Calculated properties

HSE12 predicts that orthorhombic TaRuNiCu in Pmmm has a DOS near EF (about ±0.2 eV) of 0.117 states/eV per atom.